DFT results

compound, symmetry, case, method, remark, energy difference ΔE with respect to the R3 arrangement having 71% dissimilar-atom pairs [meV/atom]
SrLa2SnO6, R3, R3 order with 62% unlike pairs, HSE, doubtful: a label or description may not fit the structure that was computed, -7.523
LiBi2NbO6, #146, R3 order with 67% unlike pairs, DFT-LDA, doubtful: it includes the strain energy of another functional's geometry, 59.55
AcCd2BiO6, #146, R3 order with 40% unlike pairs, GGA-PBEsol, -, 33.76